Simulation summary

| compound | space group | case | theory | remark | result |
|---|---|---|---|---|---|
| monoclinic Rb2Se5 | #12 | - | HSE06 | - | theoretical electronic band gap 1.73 eV |
| HgZn2SeTe2 | Cm | - | PBEsol | - | G_H 20.34 GPa; Young's modulus E in the Hill approximation 53.78 GPa; Poisson's ratio (Hill) 0.322 |
| trigonal ordered VW0.5Mo0.5Te4 | #156 | neutral Vac_V (site 1 of 2), 48-atom cell, μ_i = μ_i(pure element) | rVV10 | doubtful | energy of formation 1.97 eV |
| tetragonal InIr4La2As3 | #115 | Si_As (8-fold site), substituted fraction x = 1/12 | r2SCAN+SOC | - | average DOS within approximately ±0.4 eV of the Fermi level 0.492 states/eV per atom |
| cubic KSbF6 (001) surface | #225 | t_film = 9.0 Å | PBEsol | - | avg. NN distance r_NN 1.993 Å; extent of the slab's atomic coordinates along the surface normal 8.554 Å; smallest interatomic separation 1.884 Å |
| Ti3MoC4 | I4/mmm | (100) surface, 10.7 Å film | BEEF-vdW | doubtful: it includes the strain energy of another functional's geometry | surface energy γ 1.50 J m⁻² |
| cubic Fe3As | #221 | - | PBEsol | - | lowest optical-branch frequency at the BZ center (negative for an imaginary mode) 141.6 cm⁻¹ |
| orthorhombic WNbTa6C8 | #71 | - | LDA | - | average DOS within approximately ±0.4 eV of the Fermi level 0.343 states/eV per atom |